DFT results

* reaction Ir(MeCp)(chd)(g) + 6 NH3(g) → Ir(s) + C6H6(g) + 6 HCN(g) + 21/2 H2(g), chd: 1,3-cyclohexadiene: RPBE//rev-vdW-DF2 (remark: this method missed its lab check, putting depositions too far uphill) E_elec(products) − E_elec(reactants) 11.18 eV, ΔG_rxn (200 °C, each gas at 1 bar) 2.00 eV, ΔG_rxn (300 °C, each gas at 1 bar) 0.59 eV, ΔG_rxn (400 °C, each gas at 1 bar) -0.85 eV
* six-coordinate site of α-AlF₃(011̄2), reaction Al(CH3COO)2* + F* + CH3COOH(g) → Al(CH3COO)3* + HF(g) at a top Al atom (originally bonded to 6 F), 1.92 nm² cell: RPBE//r2SCAN+rVV10 (remark: not checked against measurements; a state may be metastable) reaction energy of the ligand's uptake 1.07 eV
* diamond cubic Si in Fd-3m, interstitial Rh, charge +1, spin 1, about Td symmetry, nucleus: Si with 4 Si at 2.33 to 2.40 Å and 1 Rh at 2.48 Å, 2.48 Å from the atom with the most spin, mean of 4 alike: r2SCAN on HSE06 geometries (remark: the isotropic part lacks core polarization) isotropic part of the ²⁹Si hyperfine tensor -17.3 MHz, axial spin-dipolar term b of the ²⁹Si A-tensor (A∥ = a_iso + 2b) 4.05 MHz
* zinc blende boron arsenide, Sc substitutional on B, in its lowest form at each charge: HSE (remark: a charge isn't stable at this strain; not checked against measurements) change in defect formation energy at -2% biaxial strain in the (001) plane, most favorable orientation, charge state +1, Fermi level at the VBM 647 meV, change in defect formation energy at +2% biaxial strain in the (001) plane, most favorable orientation, charge state +1, Fermi level at the VBM -374 meV